DFT results

1. SnYLi [#194]: r²SCAN shear modulus 39.6 GPa, Young's modulus 96 GPa